DFT results

Crystal & Space group & System & Functional & Remark & Surface energy [J/m2] \\
\hline
GePdPt & P6_3mc & (10-10) slab, 14.2 Å thick film & mBEEF & doubtful: it includes the strain energy of another functional's geometry & 1.68 \\
CsLuTe2 & R-3m & (11-20) slab, 4.4 Å thick film & DFT-HSE06 & - & 0.23 \\
Hf2ZrTiN2 & Amm2 & (010) surface, 7.5 Å film & r2SCAN+SOC & doubtful: it includes the strain energy of another functional's geometry & 2.44 \\
Cd2Hg2MgTe5 & R3m & (11-20) slab, 6.9 Å thick film & r2SCAN+D4 & doubtful: it includes the strain energy of another functional's geometry & 0.34 \\
Ti3Ga2N & P4132 & (001) surface, 5.1 Å film & DFT-HSE06 & doubtful: it includes the strain energy of another functional's geometry & 2.18 \\
AuHfZn4 & P6/mmm & (11-20) slab, 6.4 Å thick film & DFT-HSE06 & doubtful: it includes the strain energy of another functional's geometry & 1.28 \\
Pt5W & R32 & (10-10) slab, 4.2 Å thick film & PET-MAD-S 1.6 (machine-learned potential) & - & 2.24 \\
Mo3Ta2 & P4/mmm & (110) slab, 9.0 Å thick film & DFT-HSE06 & doubtful: it includes the strain energy of another functional's geometry & 3.06 \\
Pt2Ag3 & I4/mmm & (101) surface, 8.3 Å film & DFT-HSE06 & doubtful: it includes the strain energy of another functional's geometry & 1.14 \\
Rh5TiZn2 & I4/mmm & (100) slab, 3.9 Å thick film & DFT-HSE06 & doubtful: it includes the strain energy of another functional's geometry & 2.24 \\
CoNi4 & C2/m & (100) slab, 10.6 Å thick film & DFT-PBEsol & - & 2.73 \\
Ag2Au3In2 & C2/m & (110) slab, 7.6 Å thick film & DFT-r2SCAN & doubtful: it includes the strain energy of another functional's geometry & 0.82 \\
GeN2Zn & R3m & (11-20) slab, 9.6 Å thick film & DFT (LDA) & doubtful: it includes the strain energy of another functional's geometry & 1.43 \\
Pd2SiYb & Pnma & (010) slab, 3.4 Å thick film & DFT-PBEsol & - & 1.73 \\
MnP-type RhSb & - & (001) slab, 9.5 Å thick film & r2SCAN+SOC & doubtful: it includes the strain energy of another functional's geometry & 1.01 \\
Hf2NiZnN & P4/nmm & (100) surface, 8.5 Å film & SevenNet-0 (machine-learned potential) & - & 1.19 \\
MoSi2-type AlAu2 & - & (101) slab, 9.3 Å thick film & DFT-r2SCAN & - & 1.19 \\
FeGa3Mg2 & P6_3/mmc & (10-10) slab, 9.0 Å thick film & DFT-r2SCAN & doubtful & 0.73 \\
Ca3Pd2Sn3 & C2/m & (010) slab, 11.5 Å thick film & PET-OMAD-S (machine-learned potential) & - & 1.05 \\
CNNb2 & P3m1 & (11-20) slab, 7.7 Å thick film & r2SCAN+SOC & doubtful: it includes the strain energy of another functional's geometry & 2.73 \\
MoTaW4 & P-3m1 & (11-20) slab, 11.2 Å thick film & r2SCAN+D3(BJ)-ATM+SOC & - & 3.66 \\
As2CsRu2 & I4/mmm & (101) slab, 15.5 Å thick film & DFT-PBEsol & - & 1.17 \\
PdSe2Sn & R-3m & (11-20) slab, 7.9 Å thick film & PET-OMat-S (machine-learned potential) & - & 0.37 \\
F3In2 & C2/m & (010) slab, 4.3 Å thick film & DFT-r2SCAN & - & 0.31 \\